{"compound": "cubic zirconium(III) nitride", "space_group": "Fm-3m, No. 225", "system": "Si on Zr's site at the coherent twin boundary through the cations on (111)", "method": "r2SCAN", "Bader charge of Si (on the site nearest the fault plane) [e]": 0.87, "distance from Si to its nearest atom (on the site nearest the fault plane) [Å]": 1.88, "Bader charge of Si (far from the fault) [e]": 2.85, "distance from Si to its nearest atom (far from the fault) [Å]": 1.839, "relaxation volume (far from the fault) [Å³]": -3.6}
{"compound": "Nb at one N site 4.3 Å deep in the TiN(100) slab", "system": "optimized geometry has Nb off its nominal site", "method": "RPBE on rescaled rev-vdW-DF2 geometries", "remark": "the same calculation in rev-vdW-DF2 missed its lab check on pure metals", "substitution energy (Nb taken from solid Nb, N returned to gaseous NH3 minus 3/2 H2) [eV]": 9.84}
{"compound": "gaseous SbH2(NHtBu)⁺", "system": "doublet, cation of: (tert-butylamido)dihydridoantimony", "method": "ωB97X-D3(BJ)", "remark": "the ion is at best metastable", "zero-point energy [eV]": 4.138}
{"compound": "the reaction Cu(iPr-amd)* → Cu(CH3CH(CH2)NC(CH3)NCH(CH3)CH3)* + H* on Al-terminated θ-CuAl2(001) precovered with 2.7 CH3CH(CH2)CH3 per nm²", "system": "1.83 nm² cell, iPr-amd: N,N'-diisopropylacetamidinate", "method": "rev-vdW-DF2", "remark": "this method missed its lab check on clean surfaces' barriers; the surface itself rearranges; counts from the reactant's rearranged layer; the search may have missed a lower arrangement of the layer", "energy of the transition state relative to the gas-phase reactant [eV]": -2.67, "energy of the transition state less that on the clean surface, both relative to the gas [eV]": 0.20}
{"compound": "non-crystalline In-Zn oxide of metal composition In:Zn = 1:3", "system": "Zn atom (neighbours O at 1.88, 1.93 and 1.94 Å; nearest metal Zn at 3.01 Å; 2.13 Å from the defect) at an O vacancy (charge +2; the missing O was bonded to 4 Zn; nearest metals Zn at 1.8 Å, Zn at 1.9 Å, Zn at 2.0 Å, Zn at 2.1 Å and Zn at 3.0 Å)", "method": "HSE06 on r²SCAN geometries", "remark": "such values missed their lab check; a learned potential made the glass", "quadrupole coupling C_Q of ⁶⁷Zn [MHz]": 51.0, "field-gradient asymmetry η": 0.38}
{"compound": "ScF3(100) surface at its five-coordinated site", "system": "reaction Sc* + 3 F* + Hacnac(g) → Sc vacancy + ScF2(acnac)(g) + HF(g) (acnac = 4-iminopent-2-en-2-olate) at a top Sc atom (originally bonded to 5 F), periodic surface cell, 1.62 nm² in area", "method": "RPBE//r²SCAN+rVV10", "remark": "r2SCAN+rVV10 missed its lab check on which materials etch; includes a rearrangement of the surface; the vacancy's form may be peculiar to r2SCAN+rVV10", "overall reaction energy per atom removed [eV]": 4.27}
{"compound": "ligand-exchange pathway from HfH3I + AlH3 to HfH4 + AlH2I in the gas phase", "method": "collision-limit rate theory on PBE0-D3(BJ)//ωB97X-D3(BJ)", "remark": "not checked against measurements; no saddle was found, and the real rate may be far lower; the pair may be trapped as a complex", "log10 of an upper bound on the rate constant in cm³ molecule⁻¹ s⁻¹ (100 °C, high-pressure limit)": -16.9, "log10 of an upper bound on the rate constant in cm³ molecule⁻¹ s⁻¹ (200 °C, high-pressure limit)": -15.3, "log10 of an upper bound on the rate constant in cm³ molecule⁻¹ s⁻¹ (300 °C, high-pressure limit)": -14.3, "log10 of an upper bound on the rate constant in cm³ molecule⁻¹ s⁻¹ (400 °C, high-pressure limit)": -13.5}
{"compound": "intralayer B interstitial in free-standing monolayer InSe", "method": "HSE06", "most stable charge with Fermi level in mid gap [e]": 1, "highest stable charge [e]": 1, "lowest stable charge [e]": -1}